DFT results

HSE06 hybrid DFT predicts that a C atom occupying a S lattice site (CS) (site 3 of 3) in Cu2HgSiS4 in #31 (12.5% C) has an a of 7.655 Å, a unit-cell edge length b of 6.611 Å, a cell length c of 5.978 Å, a mean dopant–neighbour distance over the 4 closest atoms of 1.947 Å and a relative change in mean atomic volume of -3.498 %.

r2SCAN meta-GGA gives BaInGe in #156 an a of 4.586 Å, a cell length c of 5.227 Å, a density of 5.664 g/cm3, an avg. NN distance rNN of 2.962 Å and a shortest interatomic distance of 2.718 Å.

r2SCAN meta-GGA gives a Sb atom occupying a Se lattice site (SbSe) (site 2 of 2) in ordered HgS0.75Se0.25 in #156 (1 in 6) an a of 4.234 Å, a cell length c of 27.95 Å, a mean dopant–neighbour distance over the 4 closest atoms of 2.713 Å and a relative change in mean atomic volume of 0.724 %.

r2SCAN meta-GGA gives CaMgSb in #139 an a of 4.459 Å, a cell length c of 16.12 Å, a density of 3.858 g/cm3, an avg. NN distance rNN of 3.122 Å and a shortest interatomic distance of 3.080 Å.

r2SCAN meta-GGA predicts that Zr5Sb3Se in #193 has an a of 8.559 Å and a cell length c of 6.114 Å.

r2SCAN meta-GGA predicts that a Bi atom occupying a Ge lattice site (BiGe) in nickel orthogermanate in #141 (1 in 4) has an a of 5.904 Å, a cell length c of 8.411 Å, a mean dopant–neighbour distance over the 4 closest atoms of 2.112 Å and a relative change in mean atomic volume of 5.325 %.

r2SCAN meta-GGA predicts that a Zn atom occupying a Ga lattice site (ZnGa) (site 2 of 2) in SrPd2Ga in #12 (1 in 9) has an a of 9.892 Å, a unit-cell edge length b of 5.712 Å, a cell length c of 8.857 Å, a mean dopant–neighbour distance over the 6 closest atoms of 2.586 Å and a relative change in mean atomic volume of -0.181 %.

r2SCAN meta-GGA gives a Zn atom occupying a Si lattice site (ZnSi) in CaCo2SiGe in #107 (1 in 5) an a of 3.920 Å, a cell length c of 10.09 Å, a mean dopant–neighbour distance over the 4 closest atoms of 2.379 Å and a relative change in mean atomic volume of 1.121 %.

r2SCAN meta-GGA predicts that an I atom occupying a S lattice site (IS) (site 1 of 3) in wurtzite-stannite CZGS in #31 (1 in 16) has an a of 7.469 Å, a unit-cell edge length b of 6.598 Å, a cell length c of 6.248 Å, a mean dopant–neighbour distance over the 4 closest atoms of 2.702 Å and a relative change in mean atomic volume of 3.849 %.

r2SCAN meta-GGA gives a P atom occupying a Te lattice site (PTe) (site 3 of 4) in ordered Mg0.2Cd0.8Se0.2Te0.8 in #8 (1 in 12) an a of 7.862 Å, a unit-cell edge length b of 4.543 Å, a cell length c of 18.61 Å, a mean dopant–neighbour distance over the 4 closest atoms of 2.485 Å and a relative change in mean atomic volume of -2.155 %.

r2SCAN meta-GGA gives a Hg atom occupying a Na lattice site (HgNa) in hexagonal Cs2NaGaF6 (1 in 4) an a of 6.255 Å, a cell length c of 31.09 Å, a mean dopant–neighbour distance over the 6 closest atoms of 2.554 Å and a relative change in mean atomic volume of 4.006 %.

r2SCAN meta-GGA gives Nb4B2SnGe in P-6m2 an a of 3.313 Å, a cell length c of 13.19 Å, a density of 7.741 g/cm3, an avg. NN distance rNN of 2.409 Å and a shortest interatomic distance of 2.269 Å.

r2SCAN meta-GGA predicts that HCuTlSO5 in #11 has an a of 4.486 Å, a unit-cell edge length b of 5.834 Å and a cell length c of 8.870 Å.

r2SCAN meta-GGA predicts that Hf2Pt in Fd-3m has an a of 12.45 Å. Measurements on it find a = 12.461 Å (Ti2Ni type).

r2SCAN meta-GGA gives a Ta atom occupying a Ti lattice site (TaTi) in ZrTi2N4 in #63 (1 in 12) an a of 2.982 Å, a unit-cell edge length b of 9.797 Å, a cell length c of 10.01 Å, a mean dopant–neighbour distance over the 6 closest atoms of 2.083 Å and a relative change in mean atomic volume of 0.628 %.

r²SCAN+D3(BJ) predicts that Zr2TiSnTe8 in #10 has an a of 6.617 Å, a unit-cell edge length b of 8.030 Å, a cell length c of 6.933 Å, a density of 6.176 g/cm3, an avg. NN distance rNN of 2.832 Å and a conventional unit-cell parameter β of 90.56 deg.